First-principles data

oxygen-deficient, yttrium-doped HfO$_2$ in the polar Pca21 structure (compensating vacancies on 1.56% of O sites, dopants on 6.25% of cation sites and filling adjacent cation layers one by one along the c axis), zero stress, Hf$_{30}$Y$_2$O$_{63}$ supercell, homogeneous switching via Pbcm with O atoms crossing the cation planes by r2SCAN meta-GGA (remark: not checked against measurements) -> ferroelectric switching energy barrier 166.5 meV per formula unit, E$_{reversed}$ − E$_{initial}$ (dopants fixed in place) -0.1 meV per formula unit, c-axis spontaneous polarization, half the polarization change on switching 67.2 μC cm⁻²
polar orthorhombic (Pca21) Hf0.5Zr0.5O2 with Ca on 6.25% of the cation sites and compensating vacancies on 3.12% of the O sites, (111) film at +2% biaxial strain, one quasi-random Hf15Zr15Ca2O62 cell, lowest unconstrained path found for polarization reversal in 32 formula units by HSE06 on r²SCAN+rVV10 geometries (remark: not checked against measurements) -> ferroelectric switching energy barrier 32.8 meV per formula unit
Pca2₁ Hf$_{0.5}$Zr$_{0.5}$O$_2$ with 3.12% Ba on cation sites, compensated by vacancies on 1.56% of O sites, biaxially strained (+1%) (001) film, single Zr$_{16}$Hf$_{15}$BaO$_{63}$ SQS, coherent polarization reversal by exchange of the polar and nonpolar spacer layers by DFT-LDA (remark: not checked against measurements) -> ferroelectric switching energy barrier 42.1 meV per formula unit, E$_{reversed}$ − E$_{initial}$ (dopants fixed in place) 24.9 meV per formula unit, c-axis spontaneous polarization, half the polarization change on switching 49.0 μC cm⁻²
Pca2₁ HfO$_2$ with 6.25% Gd on cation sites, compensated by vacancies on 1.56% of O sites, biaxially strained (+2%) (111) film, single Hf$_{30}$Gd$_2$O$_{63}$ SQS, coherent polarization reversal by exchange of the polar and nonpolar spacer layers by HSE06 on r²SCAN+rVV10 geometries (remark: not checked against measurements; may be too low, as this method's own top may lie elsewhere; another path to the same state is lower) -> ferroelectric switching energy barrier 38.4 meV per formula unit